According to DFT (r2SCAN), a neutral Au-on-Sn antisite (next to 2 Sn) in Sr3AuSn3 in P-1 (28-atom cell) has a maximum host-atom displacement Δr_max of 0.113 Å.